Calculated properties

With SevenNet-0 (machine-learned potential), we obtain for orthorhombic BaCaCoNNa [Imma] (remark: doubtful: the cell and its end members may not have kept one structure) a mixing energy relative to Ba2CoNaN and Ca2CoNaN in the P4/mmm structure of 31.29 meV/atom.